First-principles data

At the PET-OMat-S (machine-learned potential) level, Mg4S3Te (space group Cm) shows a lowest q = 0 optical phonon frequency ν_opt (minus sign if imaginary) of 56.53 cm-1.